DFT results

| Crystal | Space group | Case | Theory | Remark | Formation energy [eV] |
|---|---|---|---|---|---|
| monoclinic ordered Sn0.125Ge0.875Se0.875Te0.125 | Pm | neutral Cu_i, 32-atom supercell, referenced to the pure elements | HSE06 | doubtful: it includes the strain energy of another functional's geometry | 0.94 |
| Ru4Rh5 | I4/mmm | neutral Rh vacancy (next to 6 Rh and 6 Ru), 27-atom cell, Rh-rich | r2SCAN | - | 2.54 |
| monoclinic CaAg6Al6 | C2/m | neutral Va_Al (site 2 of 2), 26-atom supercell, referenced to the pure elements | PBEsol | - | 0.62 |
| AuOCl | R-3 | neutral O vacancy, 36-atom cell, from the pure elements | MACE-MPA-0 (machine-learned potential) | - | 1.52 |
| monoclinic Ca3Pt6PdB2 | C2/m | neutral Va_Pt (12-fold site), 36-atom supercell, referenced to the pure elements | r2SCAN+SOC | doubtful: it includes the strain energy of another functional's geometry | 2.35 |
| monoclinic ordered In0.5Ga0.5N | Cc | neutral Cu_i, 32-atom supercell, referenced to the pure elements | r2SCAN | - | 3.97 |
| Sc7Hf2 | P-31m | neutral H interstitial, 27-atom cell, Sc-rich | r2SCAN+SOC | - | -0.85 |
| cubic VMo | Fd-3m | neutral Va_V, vanadium-rich, 32 atoms/cell | OFR2 | doubtful: it includes the strain energy of another functional's geometry | 3.46 |
| tetragonal Rb2NbSeCl5 | I4mm | neutral Va_Rb, 36-atom supercell, referenced to the pure elements | vdW-DF-C09 | doubtful: it includes the strain energy of another functional's geometry | 5.17 |
| orthorhombic WMoRu5Co | Amm2 | neutral W_Co, 32-atom supercell, referenced to the pure elements | HSE06 | doubtful: it includes the strain energy of another functional's geometry | 0.12 |
| orthorhombic V12CuGe3 | Pmmm | neutral Cu_V (site 3 of 5), 32-atom supercell, referenced to the pure elements | LDA | doubtful: it includes the strain energy of another functional's geometry | 0.60 |
| monoclinic LaNi8P2 | C2/m | neutral Va_Ni (next to 9 Ni and 1 P), 33-atom supercell, referenced to the pure elements | rMS-RPBEl | doubtful: it includes the strain energy of another functional's geometry | 1.53 |